{"compound": "F-43m AlAs(110) on F-43m AlP(110)", "method": "r2SCAN+rVV10 with HSE06 band edges", "remark": "this method missed its lab check", "conduction offset (film less substrate) [eV]": 0.43}